According to DFT-r2SCAN, Na2In3Ge (space group P3m1) has a net spin moment of 0.00 Bohr magnetons per atom.